Calculated properties

Within r²SCAN, a neutral Si antisite on the Ti site in TiNi$_5$Si [P4/mmm] (28-site supercell) is found to have an average nearest-neighbor outward relaxation at the defect site of -0.038 angstrom and a largest displacement magnitude among host-lattice atoms of 0.048 angstrom.
Within r²SCAN, a neutral Bi antisite on the Ag site in AgCuIn$_2$Bi$_2$ [F222] (36-site supercell) is found to have an average nearest-neighbor outward relaxation at the defect site of 0.175 angstrom and a largest displacement magnitude among host-lattice atoms of 0.254 angstrom.
A neutral missing Hf atom in HfSnS$_4$ [P$\bar{3}$m1] (36-site supercell) was studied in r2SCAN+D3(BJ), where its average nearest-neighbor outward relaxation at the defect site equals -0.235 angstrom and its largest displacement magnitude among host-lattice atoms equals 0.915 angstrom.
Within r²SCAN, a neutral Ru-on-Ge antisite in Zr4Ru7Ge6 [Im-3m] (34-atom cell) is found to have an average nearest-neighbor outward relaxation at the defect site of -0.030 angstrom and a largest displacement magnitude among host-lattice atoms of 0.143 angstrom.
Within r²SCAN, a neutral Ni-on-Mg antisite in MgNi4As2 [P42/mnm] (28-atom cell) is found to have an average nearest-neighbor outward relaxation at the defect site of -0.020 angstrom and a largest displacement magnitude among host-lattice atoms of 0.396 angstrom.
A neutral missing Pt atom (next to 10 Fe and 2 Mn) in MnFe$_8$Pt$_3$ [Cmmm] (24-site supercell) was studied in GGA-PBEsol (remark: not the ground state), where its average nearest-neighbor outward relaxation at the defect site equals -0.050 angstrom and its largest displacement magnitude among host-lattice atoms equals 0.104 angstrom.
A neutral Sb-on-Si antisite (site 2 of 2) in La5Si2Sb [Fmmm] (32-atom cell) was studied in r²SCAN (remark: doubtful: the cells may differ in a second way, such as a distortion that only some of them made, so their differences needn't come from the stated change), where its average nearest-neighbor outward relaxation at the defect site equals 0.069 angstrom and its largest displacement magnitude among host-lattice atoms equals 0.298 angstrom.
Within r²SCAN, a neutral Mo antisite on the W site in TaW$_2$Mo$_5$ [I4/mmm] (32-site supercell) is found to have an average nearest-neighbor outward relaxation at the defect site of -0.002 angstrom and a largest displacement magnitude among host-lattice atoms of 0.002 angstrom.
A neutral P antisite on the N site (next to 2 Al and 2 In) in In$_5$Al$_2$N$_2$P$_5$ [Imm2] (28-site supercell) was studied in r²SCAN, where its average nearest-neighbor outward relaxation at the defect site equals 0.296 angstrom and its largest displacement magnitude among host-lattice atoms equals 0.355 angstrom.
A neutral missing Rh atom (11-fold site) in SrRh$_6$GeAs$_3$ [P$\bar{6}$m2] (33-site supercell) was studied in r²SCAN, where its average nearest-neighbor outward relaxation at the defect site equals -0.031 angstrom and its largest displacement magnitude among host-lattice atoms equals 0.147 angstrom.
A neutral Cs vacancy in Cs2K2HgAs2 [R-3m] (28-atom cell) was studied in r²SCAN, where its average nearest-neighbor outward relaxation at the defect site equals -0.126 angstrom and its largest displacement magnitude among host-lattice atoms equals 0.335 angstrom.
Within GGA-PBEsol, a neutral vanadium antisite on the Fe site in VCrFeSi [F$\bar{4}$3m] (32-site supercell) is found to have an average nearest-neighbor outward relaxation at the defect site of 0.036 angstrom and a largest displacement magnitude among host-lattice atoms of 0.039 angstrom.
A neutral Cr-on-V antisite (8-fold site) in V4W3Cr [P4/mmm] (32-atom cell) was studied in r²SCAN, where its average nearest-neighbor outward relaxation at the defect site equals -0.016 angstrom and its largest displacement magnitude among host-lattice atoms equals 0.017 angstrom.
A neutral Hf antisite on the Pt site in Hf$_2$PtAl$_2$ [P4/mbm] (40-site supercell) was studied in r²SCAN, where its average nearest-neighbor outward relaxation at the defect site equals 0.160 angstrom and its largest displacement magnitude among host-lattice atoms equals 0.332 angstrom.
A neutral missing P atom in BaScP$_2$O$_8$ [P$\bar{3}$m1] (36-site supercell) was studied in r²SCAN, where its average nearest-neighbor outward relaxation at the defect site equals -0.271 angstrom and its largest displacement magnitude among host-lattice atoms equals 0.644 angstrom.
A neutral missing Al atom (site 4 of 9) in Pt$_5$NiAl$_9$ [P3m1] (45-site supercell) was studied in r²SCAN, where its average nearest-neighbor outward relaxation at the defect site equals -0.050 angstrom and its largest displacement magnitude among host-lattice atoms equals 0.057 angstrom.
A neutral Sn vacancy (site 1 of 2) in MgZnSn3O8 [Cm] (26-atom cell) was studied in HSE, where its average nearest-neighbor outward relaxation at the defect site equals 0.157 angstrom and its largest displacement magnitude among host-lattice atoms equals 0.328 angstrom.
A neutral missing Sc atom (next to 3 Co, 4 Pd, 6 Sc and 1 Zn) in Sc$_4$CoPd$_2$Zn [R$\bar{3}$m] (32-site supercell) was studied in r²SCAN, where its average nearest-neighbor outward relaxation at the defect site equals -0.257 angstrom and its largest displacement magnitude among host-lattice atoms equals 2.896 angstrom.
Within r²SCAN, a neutral In antisite on the Ba site in BaIn$_2$Sb [P4mm] (32-site supercell) is found to have an average nearest-neighbor outward relaxation at the defect site of 0.003 angstrom and a largest displacement magnitude among host-lattice atoms of 0.082 angstrom.
A neutral Nb vacancy (5-fold site) in Nb6Si5 [C2/c] (44-atom cell) was studied in r²SCAN, where its average nearest-neighbor outward relaxation at the defect site equals -0.141 angstrom and its largest displacement magnitude among host-lattice atoms equals 0.229 angstrom.
A neutral missing Al atom in Ba$_3$AlN$_3$ [P6$_3$/m] (42-site supercell) was studied in r²SCAN, where its average nearest-neighbor outward relaxation at the defect site equals 0.634 angstrom and its largest displacement magnitude among host-lattice atoms equals 0.661 angstrom.
Within GGA-PBEsol, a neutral missing Al atom in ordered Ga$_{0.75}$Al$_{0.25}$Sb [Amm2] (32-site supercell) is found to have an average nearest-neighbor outward relaxation at the defect site of -0.370 angstrom and a largest displacement magnitude among host-lattice atoms of 0.388 angstrom.
A neutral Sc antisite on the Sb site in ordered Sc$_5$Sb$_{1.5}$As$_{1.5}$ [P$\bar{6}$2m] (32-site supercell) was studied in r²SCAN, where its average nearest-neighbor outward relaxation at the defect site equals -0.042 angstrom and its largest displacement magnitude among host-lattice atoms equals 0.260 angstrom.
A neutral K vacancy (site 2 of 2) in K3Nb2BiO9 [P-3m1] (30-atom cell) was studied in r²SCAN, where its average nearest-neighbor outward relaxation at the defect site equals 0.015 angstrom and its largest displacement magnitude among host-lattice atoms equals 0.123 angstrom.
Within r²SCAN, a neutral Al-on-Cu antisite (next to 8 Pt and 4 Ru) in RuPt4Cu2Al [P4/mmm] (32-atom cell) is found to have an average nearest-neighbor outward relaxation at the defect site of 0.006 angstrom and a largest displacement magnitude among host-lattice atoms of 0.008 angstrom.
Within r²SCAN, a neutral Ni-on-Fe antisite in Fe3PtNi4 [R-3m] (32-atom cell) is found to have an average nearest-neighbor outward relaxation at the defect site of -0.016 angstrom and a largest displacement magnitude among host-lattice atoms of 0.047 angstrom.
Within r²SCAN, a neutral missing O atom (site 1 of 3) in Na$_3$InP$_2$O$_8$ [C2/m] (42-site supercell) is found to have an average nearest-neighbor outward relaxation at the defect site of -0.188 angstrom and a largest displacement magnitude among host-lattice atoms of 0.240 angstrom.
Within GGA-PBEsol, a neutral missing La atom (site 1 of 2) in La$_2$PdSb$_2$ [P6$_3$mc] (40-site supercell) is found to have an average nearest-neighbor outward relaxation at the defect site of -0.160 angstrom.
Within r²SCAN, a neutral Cu antisite on the As site (site 1 of 3) in Ca$_2$Pt$_3$CuAs$_4$ [P$\bar{4}$m2] (30-site supercell) is found to have an average nearest-neighbor outward relaxation at the defect site of 0.043 angstrom and a largest displacement magnitude among host-lattice atoms of 0.146 angstrom.
Within r²SCAN, a neutral missing Al atom in HfTi$_4$Al$_2$C$_3$ [R$\bar{3}$m] (40-site supercell) is found to have an average nearest-neighbor outward relaxation at the defect site of 0.011 angstrom and a largest displacement magnitude among host-lattice atoms of 0.074 angstrom.
A neutral Mn vacancy in HfMnPd6 [P4/mmm] (32-atom cell) was studied in r²SCAN, where its average nearest-neighbor outward relaxation at the defect site equals 0.001 angstrom and its largest displacement magnitude among host-lattice atoms equals 0.016 angstrom.
A neutral missing Ba atom in Ba$_4$LaSn$_3$O$_{12}$ [Im$\bar{3}$m] (40-site supercell) was studied in GGA-PBEsol, where its average nearest-neighbor outward relaxation at the defect site equals 0.176 angstrom and its largest displacement magnitude among host-lattice atoms equals 0.202 angstrom.